Simulation summary

clean Cu(111) vs. SiOCH modelled as methylated a-SiO<sub>2</sub> with 2.8 Si-CH<sub>3</sub>/nm² and 1.4 OH/nm², initial uptake of (ethylcyclopentadienyl)(pyrrolyl)ruthenium after the inhibitor bis(dimethylamino)dimethylsilane (100 Pa; a full layer wherever it stays), precursor supplied at 10 Pa by transition-state theory on r2SCAN+rVV10 (no better than guessing on published processes) (remark: this method missed its lab check on sticking probabilities; first steps on ideal surfaces, not a film's selectivity; one patch of a glass that a learned potential made; the limits are for a further step that takes 1 s or no time; the slab may have a lower form; this approach missed its lab check on selectivity; uptake on Cu(111) may be too high; uptake on SiOCH is rough) => lower bound on log10(r<sub>uptake</sub> on Cu(111) / r<sub>uptake</sub> on SiOCH) at 250 °C 11.0, upper bound on log10 of the uptake-rate ratio, Cu(111) to SiOCH, at 250 °C 14.0